Computed values

Within DFT (PBE), Cu1 La1 O1 Te1 [P4/nmm, #129] (applied [110]–[001] shear of +4.5%) is found to have an average nearest-neighbor distance of 2.534 angstrom, a d_min(Cu–first shell) of 2.657 angstrom and a longest Cu bond length in the first coordination shell of 3.266 angstrom. Within PET-OMat-S (machine-learned potential), Hf2 N4 Zr1 [Pm, #6] is found to have a G_Hill of 42.41 GPa, a VRH Young's modulus of 114.5 GPa, a Poisson's ratio (Voigt–Reuss–Hill average) of 0.350, a polycrystalline longitudinal sound velocity of 4.982 km/s, a speed of sound (shear waves, polycrystal) of 2.391 km/s and a θ_D^el of 316.8 K. RuCo3Si4 [R3] (-0.5% uniaxial strain along [1-100]) was studied in DFT (PBEsol), where its V/N equals 11.2 Å^3/atom. A nanosheet of Mn2 P2 S3 Te3 (strained +1% along both in-plane axes) was studied in DFT (PBEsol), where its average nearest-neighbor distance equals 2.310 angstrom, its geometric thickness (center to center of the outermost atoms) equals 3.242 angstrom, its d_min(Mn–first shell) equals 2.517 angstrom and its longest Mn bond length in the first coordination shell equals 2.808 angstrom. In3 Sb3 Se1 Te8 [Cm, #8] (+0.8% (001) biaxial strain) was studied in PBE+D3(BJ), where its V/N equals 30.5 Å^3/atom. Co4 Ni2 Ru1 [Cm, #8] (+1.6% (010) biaxial strain) was studied in DFT (PBEsol) (remark: doubtful), where its elastic strain energy equals 6.753 meV per atom. OsPBi [Pmn21] was studied in PET-MAD-S 1.6 (machine-learned potential) (remark: without LO-TO splitting), where its highest Γ-point phonon frequency equals 464 1/cm. ordered CdSe₀.₇₅S₀.₂₅ [Pm3̄m, #221] (+2% (001) biaxial strain) was studied in DFT (PBEsol), where its elastic strain energy equals 6.696 meV per atom and its average in-plane stress (tensile positive) equals 2.508 GPa. Within rev-vdW-DF2, S1 Se1 Te2 V2 [P3m1, #156] is found to have a density of states within about 0.2 eV of the Fermi energy of 0.745 states/eV per atom, a spin polarisation of the electronic states near the Fermi level of -30.81 % and a max. atomic spin moment m_s of 0.825 Bohr magnetons. ordered WGe₀.₅Si₁.₅ [Cm, #8] was studied in r2SCAN meta-GGA, where its d_min(Si–first shell) equals 2.584 angstrom and its longest Si bond length in the first coordination shell equals 2.679 angstrom. In the lab, unstrained FeAsS (P21/c) shows a band gap of 0.78 eV. Within HSE06 hybrid DFT, arsenopyrite (FeAsS) (-2.25% equibiaxial strain in (001), other strain components zero) (remark: doubtful: the k-points may have missed a band edge, or a crossing of bands) is found to have a theoretical energy gap of 1.58 eV. ZnGeSi2O7 [C2] was studied in DFT (PBEsol) (remark: doubtful), where its directional harmonic mean hole mass ⟨1/m_h*⟩⁻¹ equals 2.041 m₀. Within r2SCAN meta-GGA, Al1 Cu1 O6 Ti2 [R3, #146] is found to have a V/N of 9.8 Å^3/atom. Ba2 Bi3 Br3 Hf2 [P6̄m2, #187] was studied in DFT-LDA, where its density of states within about 0.2 eV of the Fermi energy equals 0.396 states/eV per atom. K [Im3̄m, #229] was studied in AM05, where its density of states within about 0.2 eV of the Fermi energy equals 0.755 states/eV per atom and its avg. Fermi velocity v_F equals 8.121 10⁵ m/s. Within TPSS, B1 O3 Y1 [Pm3̄m, #221] is found to have a formation energy of -2.41 eV/atom. Within SevenNet-0+D3(BJ) (machine-learned potential), ordered Sn₀.₅Si₀.₅O₂ [Cmmm, #65] (-0.75% (001) biaxial strain) is found to have a V/N of 10.0 Å^3/atom. Within DFT (PBE), Nb6AsP5 [Cm] (+2% uniaxial strain along [001]) is found to have an elastic strain energy of 4.374 meV per atom and an applied uniaxial stress (σ > 0 for tension) of 4.383 GPa. Within DFT (PBEsol), La2Zr2O7 [Fd-3m] (-1% uniaxial strain along [111]) is found to have a conduction-band effective mass of 0.97 m₀. Cd1 Cl3 Mg2 Sb1 [P4/mmm, #123] was studied in DFT (PBE), where its elastic modulus C44 equals 19.82 GPa. Within MACE-MPA-0 (machine-learned potential), Ba2 Hf3 O9 Sr1 [P3̄m1, #164] is found to have a G_Hill of 97.21 GPa, a VRH Young's modulus of 242.8 GPa, an elastic modulus C11 of 288.4 GPa, an elastic modulus C12 of 94.27 GPa, an elastic modulus C13 of 101.7 GPa and an elastic modulus C33 of 278.8 GPa. Fe2 Mn1 O8 Ta2 [C2/c, #15] was studied in PBE+U, where its theoretical band gap on the k-point mesh, which may exceed the true gap (0 if below 0.1 eV) equals 3.08 eV. AlBN2 [P-6m2] (at 4 GPa) was studied in HSE06@PBE, where its theoretical energy gap equals 3.37 eV. Within DFT (PBEsol), Cd4HgSe2Te3 [Imm2] (+1% biaxial strain in the (100) plane) is found to have an elastic strain energy of 1.197 meV per atom and an average in-plane stress (tensile positive) of 0.685 GPa. HgZnSeTe [R3m] was studied in DFT (PBE), where its V/N equals 30.1 Å^3/atom. Cu7 Ni1 [C2/m, #12] (+1.2% (001) biaxial strain) was studied in DFT-LDA, where its density of states within about 0.2 eV of the Fermi energy equals 0.359 states/eV per atom, its elastic strain energy equals 3.585 meV per atom and its average in-plane stress (tensile positive) equals 4.356 GPa. Within DFT (PBEsol), Cd1 Mg2 S3 Se1 Zn1 [Cm, #8] (+2.4% equibiaxial strain in (001), other strain components zero) is found to have a conduction-band effective mass of 0.18 m₀. Pt1 S4 Zr1 [P2/m, #10] was studied in PBE+D3(BJ), where its V/N equals 19.7 Å^3/atom. Within GFN1-xTB (tight binding), Mo1 Nb1 S4 [P6̄m2, #187] (remark: doubtful: it relaxed to a cell whose proportions differ from the given one's by over 8%) is found to have a density of states within about 0.2 eV of the Fermi energy of 0.742 states/eV per atom. HfZr2SiO8 [Amm2] was studied in PW91, where its conduction-band effective mass equals 0.79 m₀. Pb2SSe [R-3m] (+4.5% biaxial strain in the (0001) plane, other dimensions held) was studied in PET-MAD-S 1.6 (machine-learned potential), where its elastic strain energy equals 37.18 meV per atom and its average in-plane stress (tensile positive) equals 4.300 GPa. Within PBE+D3(BJ), Nb1 Sb1 Te4 [P6̄m2, #187] (under 4 GPa pressure) is found to have a cell parameter a of 3.556 angstrom, a length of lattice vector c of 13.81 angstrom, a crystallographic density D_x of 7.961 g/cm^3, an average nearest-neighbor distance of 2.894 angstrom, a d_min(Sb–first shell) of 3.021 angstrom and a longest Sb bond length in the first coordination shell of 3.021 angstrom.